SrSnO3 in C2/m, no. 12 / HSE / mean distance from Sn to its 6 nearest neighbours 2.089 Å